| Crystal | Symmetry | Case | Method | Result |
|---|---|---|---|---|
| CsCl-type cobalt monosilicide | - | palladium incorporated on the cobalt sublattice (Pd$_{\mathrm{Co}}$), 1/16 substitution | DFT (r2SCAN) | density of states within about 0.4 eV of the Fermi energy 0.395 states/eV per atom; spin polarisation in the vicinity of the Fermi level -47.29 %; largest on-site spin moment 1.005 μB |
| NiRh(1 0 0) | I4$_{1}$/amd | film thickness 7.2 Å | DFT (PBEsol) | E$_{surf}$ 2.75 J m-2 |